We ran PBE0-1/3+SOC on Ba₅SrS₅O in Cm, No. 8 and found that its computed energy gap is 4.5 eV. When the (010) facet of CdZn₃Se₂Te₂ in Cm, No. 8 (10.5 Å thin film) is calculated with DFT-HSE06, the computed energy gap is 2.4 eV. We ran HSE06+D3(BJ) on a 2D form of ZrSnS₂Te₂ in Pm, No. 6 (3 monolayers) and found that its computed energy gap is 0.0 eV. We ran DFT (LDA) on the (010) surface of Ga2NP in Cm (3.5 Å film) and found that its computed energy gap is 2.6 eV. We ran BEEF-vdW on a 2D form of CdMn₂Br₆ in P3̄1m, No. 162 (1 ML) and found that its computed energy gap is 1.9 eV. When the (100) facet of InTaO₄ (indium tantalate) in Cmmm, No. 65 (16.9 Å thin film) is calculated with HISS, the computed energy gap is 2.6 eV. When Sn6S2SeTe3 in C2/m is calculated with DFT-HSE06, the computed energy gap is 0.0 eV. We ran DFT-PBEsol on the (010) facet of Ta₅W in Cmmm, No. 65 (6.9 Å thin film) and found that its computed energy gap is 0.0 eV.